DFT results

ωB97M-V//ωB97X-D3(BJ) run on electron-attachment-induced cleavage of vapor-phase GeClI3 into neutral GeI3 and the atomic chlorine anion (remark: not checked against measurements) finished: thermodynamic threshold (T = 0 K) = -0.08 eV
PBE0-D3(BJ)//ωB97X-D3(BJ) run on the gas-phase dissociative ionization e⁻ + AlHMe → AlMe⁺ + H + 2 e⁻ (remark: not checked against measurements) finished: thermodynamic threshold (T = 0 K) = 9.65 eV
PBE0-D3(BJ)//ωB97X-D3(BJ) run on gas-phase dissociative electron attachment e⁻ + MoCp2(OH)2 → MoCp(OH)2 + Cp⁻ (remark: not checked against measurements; a ground state's spin is unsure) finished: thermodynamic threshold (T = 0 K) = 0.67 eV
B2GP-PLYP-D3(BJ)//ωB97X-D3(BJ) run on gas-phase dissociative ionization e⁻ + InH2Ph → InH2 + Ph⁺ + 2 e⁻ (remark: not checked against measurements) finished: thermodynamic threshold (T = 0 K) = 11.45 eV
B2GP-PLYP-D3(BJ)//ωB97X-D3(BJ) run on the gas-phase dissociative electron attachment e⁻ + Zr(CH2tBu)Cl3 → ZrCl3⁻ + CH2tBu (remark: not checked against measurements; a ground state's spin is unsure; spin-contaminated) finished: thermodynamic threshold (T = 0 K) = 1.66 eV
CCSD(T)//ωB97X-D3(BJ) run on gas-phase ion-pair formation e⁻ + PH2(OtBu) → PH2⁻ + OtBu⁺ (rearranged) + e⁻ (remark: not checked against measurements) finished: thermodynamic threshold (T = 0 K) = 8.09 eV
ωB97M-V//ωB97X-D3(BJ) run on gas-phase reaction e + SiS → Si⁺ + S + 2e (remark: not checked against measurements) finished: thermodynamic threshold (T = 0 K) = 14.28 eV
B2GP-PLYP-D3(BJ)//ωB97X-D3(BJ) run on dissociative (e,2e) reaction of gas-phase CH2(SiH3)2 leading to atomic H and rearranged SiH3CHSiH3⁺, parent molecule: 1,3-disilapropane (remark: not checked against measurements) finished: thermodynamic threshold (T = 0 K) = 10.42 eV
ωB97M-V//ωB97X-D3(BJ) run on gas-phase reaction e + TiO → Ti⁺ + O + 2e (remark: not checked against measurements; unsure, as CCSD(T) disagrees) finished: thermodynamic threshold (T = 0 K) = 13.10 eV
ωB97M-V//ωB97X-D3(BJ) run on gas-phase dissociative ionization e⁻ + Hf(NMe2)(OEt) → Hf(OEt) + NMe2⁺ + 2 e⁻ (remark: not checked against measurements; a ground state's spin is unsure; the ion is taken intact, though it has a lower isomer) finished: thermodynamic threshold (T = 0 K) = 12.64 eV
ωB97M-V//ωB97X-D3(BJ) run on H⁻ + CH2FCCH2⁺ ion-pair channel of gas-phase CH2FCH=CH2 under electron impact, parent molecule: 3-fluoropropene (remark: not checked against measurements) finished: thermodynamic threshold (T = 0 K) = 11.79 eV
r2SCAN-D4//ωB97X-D3(BJ) run on gas-phase dissociative ionization e⁻ + MgMe(OH) → Mg(OH) + CH3⁺ + 2 e⁻ (remark: not checked against measurements) finished: thermodynamic threshold (T = 0 K) = 12.60 eV
ωB97M-V//ωB97X-D3(BJ) run on the gas-phase dissociative ionization e⁻ + SiF(NMe2)2 → SiF(NMe2) + NMe2⁺ + 2 e⁻ (remark: not checked against measurements; a ground state's spin is unsure; the ion is taken intact, though it has a lower isomer) finished: thermodynamic threshold (T = 0 K) = 10.54 eV
ωB97M-V//ωB97X-D3(BJ) run on gas-phase dissociative electron attachment e⁻ + BCl(NMe3) → BCl⁻ + NMe3 (remark: not checked against measurements) finished: thermodynamic threshold (T = 0 K) = 0.64 eV
CCSD(T)//ωB97X-D3(BJ) run on reaction RhClBr2(g) + e⁻ → RhBr2⁺(g) + Cl⁻(g) + e⁻ (remark: not checked against measurements; a ground state's spin is unsure) finished: thermodynamic threshold (T = 0 K) = 8.24 eV
r2SCAN-D4//ωB97X-D3(BJ) run on process CH3CHF2(g) + e⁻ → CHF2CH2(g) + H⁺(g) + 2e⁻, parent molecule: 1,1-difluoroethane finished: thermodynamic threshold (T = 0 K) = 17.83 eV
ωB97M-V//ωB97X-D3(BJ) run on electron-impact cracking of HfI3 gas to HfI2⁺ + I + 2e⁻ (remark: not checked against measurements; includes a large, rough spin-orbit shift) finished: thermodynamic threshold (T = 0 K) = 10.90 eV
ωB97M-V//ωB97X-D3(BJ) run on gas-phase dissociative ionization e⁻ + AlCl3(NCMe) → AlCl2(NCMe) + Cl⁺ + 2 e⁻, NCMe: acetonitrile (remark: not checked against measurements) finished: thermodynamic threshold (T = 0 K) = 18.42 eV
r2SCAN-D4//ωB97X-D3(BJ) run on the gas-phase dissociative ionization e⁻ + CH2FBr → CH2F⁺ + Br + 2 e⁻ finished: thermodynamic threshold (T = 0 K) = 12.10 eV
PBE0-D3(BJ)//ωB97X-D3(BJ) run on the gas-phase dissociative ionization e⁻ + MeSO3H → SO2(OH) + CH3⁺ + 2 e⁻, parent molecule: methanesulfonic acid (remark: not checked against measurements) finished: thermodynamic threshold (T = 0 K) = 13.19 eV
r2SCAN-D4//ωB97X-D3(BJ) run on F atom elimination from AsFCl2 upon gas-phase electron capture to leave the AsCl2⁻ anion (remark: not checked against measurements; a ground state's spin is unsure) finished: thermodynamic threshold (T = 0 K) = 2.89 eV
B2GP-PLYP-D3(BJ)//ωB97X-D3(BJ) run on gas-phase dissociative ionization e⁻ + SnH2(NHMe2) → SnH2⁺ (as loosely held pieces) + HNMe2 + 2 e⁻ (remark: not checked against measurements) finished: thermodynamic threshold (T = 0 K) = 8.71 eV
ωB97M-V//ωB97X-D3(BJ) run on the gas-phase dissociative ionization e⁻ + CrO2I2 → CrOI2 + O⁺ + 2 e⁻ (remark: not checked against measurements; unsure, as CCSD(T) disagrees; the double hybrid and the other functionals disagree) finished: thermodynamic threshold (T = 0 K) = 17.33 eV
B2GP-PLYP-D3(BJ)//ωB97X-D3(BJ) run on process RhBr4(g) + e⁻ → RhBr3(g) + Br⁺(g) + 2e⁻ (remark: not checked against measurements; a ground state's spin is unsure) finished: thermodynamic threshold (T = 0 K) = 13.46 eV
B2GP-PLYP-D3(BJ)//ωB97X-D3(BJ) run on electron-impact cracking of BF(OH2) gas to B(OH2)⁺ + F + 2e⁻ (remark: not checked against measurements; the neutral has a lower form) finished: thermodynamic threshold (T = 0 K) = 13.85 eV
B2GP-PLYP-D3(BJ)//ωB97X-D3(BJ) run on gas-phase dissociative electron attachment e⁻ + ZrCpCl2 → ZrCl2⁻ + Cp (remark: not checked against measurements) finished: thermodynamic threshold (T = 0 K) = 3.47 eV
CCSD(T)//ωB97X-D3(BJ) run on gas-phase electron-impact dissociative ionization GeCl2(OH) + e⁻ → OH⁺ + GeCl2 + 2e⁻ (remark: not checked against measurements) finished: thermodynamic threshold (T = 0 K) = 15.15 eV
PBE0-D3(BJ)//ωB97X-D3(BJ) run on electron-attachment-induced cleavage of vapor-phase SbFBr2 into neutral SbFBr and the atomic bromine anion (remark: not checked against measurements) finished: thermodynamic threshold (T = 0 K) = -0.35 eV
ωB97M-V//ωB97X-D3(BJ) run on gas-phase dissociative ionization e⁻ + HfCpCl3 → HfCl3 + Cp⁺ + 2 e⁻ (remark: not checked against measurements) finished: thermodynamic threshold (T = 0 K) = 12.87 eV
ωB97M-V//ωB97X-D3(BJ) run on gas-phase dissociative electron attachment e⁻ + SiH3(OiPr) → SiH3⁻ + OiPr (remark: not checked against measurements) finished: thermodynamic threshold (T = 0 K) = 3.31 eV
r2SCAN-D4//ωB97X-D3(BJ) run on gas-phase dissociative electron attachment e⁻ + HfCpBr2 → HfCpBr⁻ + Br (remark: not checked against measurements) finished: thermodynamic threshold (T = 0 K) = 4.00 eV
PBE0-D3(BJ)//ωB97X-D3(BJ) run on ion-pair process e⁻ + MoO2Cl2(OH2) → [MoO2Cl2]⁻ + [H2O]⁺ + e⁻ (gas phase) (remark: not checked against measurements) finished: thermodynamic threshold (T = 0 K) = 10.10 eV